DFT results

Ga$_{3}$AlPAs$_{3}$ [P3m1] by r2SCAN meta-GGA => E$_{f}$ -0.5 eV atom⁻¹